Calculated properties

| compound | case | functional | remark | result |
|---|---|---|---|---|
| polar orthorhombic (Pca21) HfO2 with Sr on 3.12% of the cation sites, compensating vacancies on 1.56% of the O sites and uncompensated vacancies on 1.56% of the O sites | stress-free, one quasi-random Hf31SrO62 cell, uniform polarization reversal through the tetragonal structure | HSE06 on r2SCAN+rVV10 geometries | the tetragonal structure is distorted | calculated energy band gap (at the transition state) 2.6 eV |
| SiH3SiHSiH3 adsorbed on Si-terminated CoSi2(111) precovered with 9.0 Cl per nm² | 1.12 nm² cell | rev-vdW-DF2 | the layer rearranges into a higher form than its reference, and a lower one may exist; may include a further rebuilding of the surface | Bader charge on the adsorbate (net) 0.09 e; adsorption-induced work function change -0.40 eV; largest harmonic frequency of the adsorbed species 2278 cm^-1 |
| gaseous Si(OH)(OtBu)3 | name: tris(tert-butoxy)(hydroxy)silane | binary-encounter-Bethe (BEB) theory on Hartree-Fock orbitals with an ωB97M-V threshold | this method missed its lab check | peak electron-impact TICS 38.8 Å² |
| amorphous ternary oxide containing gallium and zinc in a mole ratio of 5 to 1 | Ga atom (bonded to 5 O; 3.87 Å from the defect) at an O vacancy (charge +2; the missing O was bonded to 3 Ga; nearest metals Ga at 1.6 Å, Ga at 2.2 Å, Ga at 2.6 Å, Ga at 3.3 Å and Ga at 3.4 Å) | LAK on r2SCAN geometries | such values missed their lab check; a learned potential made the glass; includes a lasting rearrangement of the glass | ⁷¹Ga quadrupolar coupling constant C_Q 19.9 MHz |